{"formula": "C2CaIrRu", "sg": "I-4m2", "xc": "r2SCAN meta-GGA", "energy of formation [eV/atom]": 0.14}
{"formula": "NbTa2Te6", "sg": "C2/m", "xc": "r²SCAN+rVV10", "energy of formation [eV/atom]": -0.47}
{"formula": "AgPd2S3", "sg": "P-3m1", "xc": "r2SCAN meta-GGA", "energy of formation [eV/atom]": -0.32}
{"formula": "Fe2NiRh9", "sg": "P4/mmm", "xc": "r2SCAN meta-GGA", "energy of formation [eV/atom]": -0.06}
{"formula": "MgPdPt6", "sg": "P4/mmm", "xc": "r2SCAN meta-GGA", "energy of formation [eV/atom]": -0.34}
{"formula": "NaLi2TlI4", "sg": "I-42m", "xc": "r²SCAN+rVV10", "energy of formation [eV/atom]": -1.13}
{"formula": "GeSe", "sg": "R3m", "xc": "r2SCAN meta-GGA", "energy of formation [eV/atom]": -0.17, "experiment": "GeSe (Pnma): formation enthalpy -50.3 kJ/mol (298.15 K, fluorine combustion calorimetry)"}
{"formula": "InPtY2", "sg": "P4/mmm", "xc": "r2SCAN meta-GGA", "energy of formation [eV/atom]": -0.95}
{"formula": "SeTe3Tl2Y2", "sg": "P3m1", "xc": "r²SCAN+rVV10", "energy of formation [eV/atom]": -1.32}
{"formula": "AgCuO6V2", "sg": "C2/c", "xc": "r2SCAN meta-GGA", "energy of formation [eV/atom]": -1.89}
{"formula": "FeGaHfIr", "sg": "F-43m", "xc": "r2SCAN meta-GGA", "energy of formation [eV/atom]": -0.54}
{"formula": "Co2AuSe4", "sg": "Fd-3m", "xc": "r2SCAN meta-GGA", "energy of formation [eV/atom]": -0.27}